Mn₆Ni₁₆Si₇ G-phase | r2SCAN meta-GGA | lowest E_f (antisite pair) 1.31 eV
TaNiP (tantalum nickel phosphide) (No. 62) | r2SCAN meta-GGA | lowest E_f (antisite pair) 2.77 eV
TlHoTe₄ (thallium holmium telluride) (No. 125) | r²SCAN+rVV10 | lowest E_f (antisite pair) 1.78 eV
Fe₃Al₂Ge (iron aluminum germanide) (No. 194) | r2SCAN meta-GGA | lowest E_f (antisite pair) 0.96 eV